{"formula": "zinc-blende GaAs", "sg": "F-43m", "case": "Ga on As's site next to N on As's site, charge +1, spin 1/2, about C1 symmetry", "xc": "PBEsol on HSE06 geometries", "N↑ − N↓ summed over all As atoms [electrons]": 0.45, "N↑ − N↓ summed over all Ga atoms [electrons]": 0.55, "N↑ − N↓ summed over all N atoms [electrons]": 0.00}